With LDA, we obtain for a (10-10) slab of merenskyite (PdTe2) (d_slab = 17.5 Å) a work function φ of 5.05 eV.
With GGA-PBEsol, we obtain for YAl4 in Imma a density ρ of 3.510 g/cm3, a mean NN distance of 2.768 Å, a lattice parameter a of 4.426 Å, a lattice constant b of 6.186 Å, a unit-cell edge length c of 13.60 Å and an average distance between Y and its 13 nearest neighbours of 3.086 Å.